First-principles data

Compound  Space group  Case  Functional  Remark  Result
monoclinic HfO₂  P2₁/c  silicon–copper complex (Si_Hf–Cuᵢ), defect charge 0, C1 point symmetry  PBEsol at r²SCAN's lattice  -  mean distance from Si to 3 O neighbours (for the defect's Si) 1.664 Å
OH-terminated α-cristobalite SiO₂(101) with 4.9 OH nm⁻² as single silanols  -  reaction O-Zr(NMe2)3* + H2 → O-ZrH(NMe2)2* + HNMe2 (co-reactant's ligand exchange; following O-H* + Zr(NMe2)4 → O-Zr(NMe2)3* + HNMe2; the grafted Zr is bonded to one O and one OH of the surface), slab area 1.63 nm² per cell  r²SCAN+rVV10  this method missed its lab check on barriers; the starting surface has a lower form  activation barrier (from the adsorbed state) 0.84 eV; transition-state energy (relative to the separated reactants) 0.75 eV; reverse barrier (from the adsorbed products) 0.41 eV; overall barrier (largest rise from any state to a later one, desorption included) 1.36 eV
Ir(CH3C(O)CHC(CH2)O)(acac)2 adsorbed on Ir(100)  -  acac: acetylacetonate  rev-vdW-DF2  -  net Bader charge on the adsorbate -0.96 e; work function change on adsorption (one adsorbate per 1.86 nm²) -1.46 eV; highest harmonic wavenumber of the adsorbate 3069 cm-1
alpha-Al₂O₃  -  chlorine–gallium complex (Cl_O–Ga_Al), charge +2, spin 1/2, about C1 symmetry, nucleus: O with 3 Al at 1.87 to 2.04 Å and 1 Ga at 2.11 Å, 2.64 Å from the atom with the most spin  PBEsol on HSE06 geometries  -  isotropic ¹⁷O hyperfine coupling a -2.55 MHz; axial ¹⁷O hyperfine coupling b (A∥ = a + 2b) -6.15 MHz; net spin on the atom (in its Voronoi cell) 0.036 electrons
gaseous Hf(iPr)Cl3  -  name: trichloro(isopropyl)hafnium  CCSD(T)//ωB97X-D3(BJ)  not checked against measurements  vertical ionization energy 9.44 eV; adiabatic ionization energy 8.66 eV; vertical electron affinity 0.06 eV; adiabatic electron affinity 0.77 eV; anion vertical detachment energy 1.74 eV
amorphous In-Ga-Zn-O (In:Ga:Zn = 1:2:1)  -  O atom (bonded to 1 In and 2 Ga; 2.84 Å from the defect) at an O vacancy with one H 3.9 Å away (charge -1; as H on metal; the missing O was bonded to 1 In, 2 Ga and 1 Zn; the metals nearest to the vacant site are Ga at 1.8 Å, In at 2.0 Å, In at 2.2 Å, Zn at 2.5 Å and In at 3.2 Å)  LAK on r²SCAN geometries  such values missed their lab check; a learned potential made the glass; the structure isn't a minimum in HSE06; metals trap two of the electrons, and in HSE06 such forms are almost never as stable as charge +1  quadrupole coupling C_Q of ¹⁷O 4.69 MHz
3C-SiC  -  substitutional copper on the silicon site (Cu_Si), net magnetization 2 μB (q = +1), 3 μB (q = 0)  HISS  the spin is unsure  mass-weighted displacement ΔQ between the charge states (+1/0) 0.68 amu^½ Å; largest displacement of an atom between the charge states (+1/0) 0.05 Å
hydrogen-terminated silicon (110) with one Si-H bond per top-layer atom  -  etch step (*Si)(*SiH)2Si• + CHF3(g) → (*Si)(*SiH)2SiF + CHF2(g) (the dangling bond taking F from CHF3), supercell cross-section 1.25 nm²  r²SCAN+rVV10  its k-points omit Γ, so the gap may be too wide  lowest unoccupied level of the slab (after the step, with any gaseous product gone, relative to vacuum) -3.37 eV
zinc-blende SiGe  -  fluorine–oxygen complex (Fᵢ–Oᵢ), an ordered alloy, charge 0, spin 1/2, about Cs symmetry, nucleus: Si with 4 Ge at 2.39 to 2.40 Å, 5.95 Å from the atom with the most spin  DFT-HSE06  this charge is never the stable one; sensitive to the k-mesh; the isotropic part lacks core polarization  isotropic ²⁹Si hyperfine coupling a -18.2 MHz; axial ²⁹Si hyperfine coupling b (A∥ = a + 2b) -2.61 MHz
bcc-Mo(001)/C/bcc-Mo(001) with an interfacial C areal density of 6.7 nm⁻²  -  bottom-to-top order, close-packed directions parallel  DFT-r2SCAN  an idealized interface; a lower electronic state may exist  net Bader charge per area of the C -10.6 e/nm²
o-phase Hf₀.₅Zr₀.₅O₂(100) on an amorphous SiO₂ layer  -  O atom (bonded to 3 Si at 1.69 to 1.78 Å; 4.2 Å from the defect's centre; 6.3 Å into the amorphous SiO2 from the other interface) at an O vacancy (charge +2; 3.0 Å into the amorphous SiO2 from the interface) in a stack  r²SCAN ΔSCF on HSE06 geometries  atoms' shifts narrowly missed their lab check; one small model of the interface; the alloy is an ordered stand-in; includes this model's interface dipole  core-level O 1s binding-energy shift (relative to the mean line inside the orthorhombic Hf0.5Zr0.5O2 without the defect) 5.07 eV
Rh on Pt's site beside a vacancy of Se in free-standing monolayer 1T-PtSe2  -  -  rev-vdW-DF2  such values missed their lab check  transition level above valence band (+1/0) -0.01 eV; transition level below conduction band (+1/0) 1.32 eV; transition level relative to the vacuum level (+1/0) -5.87 eV; transition level above valence band (0/-1) 0.85 eV; transition level below conduction band (0/-1) 0.46 eV; transition level relative to the vacuum level (0/-1) -5.01 eV
monoclinic Ga₂O₃  -  nitrogen–sulfur complex (N_O–S_O), charge +3, on the O site with 3 Ga at 1.84 to 1.94 Å, atom: S with 1 N at 1.62 Å, 1 O at 1.66 Å and 2 Ga at 2.36 to 2.46 Å, part of the defect  PBEsol ΔSCF on r²SCAN geometries  such values missed their lab check, which had only other elements  core-level S 2p binding-energy shift (relative to S on O's site at charge 0) 4.61 eV
gas-phase ligand exchange SnCl2 + SiH3N(CH3)2 → Sn(N(CH3)2)Cl + SiH3Cl  -  -  ωB97X-D3(BJ)  -  reaction entropy at 298 K and 1 bar -16.6 J/(mol K); zero-point contribution to the reaction enthalpy -0.1 kJ/mol
gas-phase dissociative ionization e⁻ + AlCl3(NMe3) → AlCl3⁺ + NMe3 + 2 e⁻  -  -  CCSD(T)//ωB97X-D3(BJ)  not checked against measurements  thermochemical threshold energy at 0 K 13.46 eV
TiO₂(001) (anatase, hydroxylated, terminal OH at 4.7 nm⁻²)  -  B atom (bonded to 3 F, and to O of the surface) of intact adsorbed BF3, adsorbed at a surface density of 0.78 × 10¹⁴ per cm²  r²SCAN ΔSCF on r²SCAN+rVV10 geometries  not checked against measurements; the real surface's full reconstruction is left out  core-level B 1s binding-energy shift (relative to B bonded to 3 F in gaseous BF3) -3.67 eV; initial-state part of the B 1s shift (relative to B bonded to 3 F in gaseous BF3) -1.27 eV; final-state (screening) part of the B 1s shift (relative to B bonded to 3 F in gaseous BF3) -2.40 eV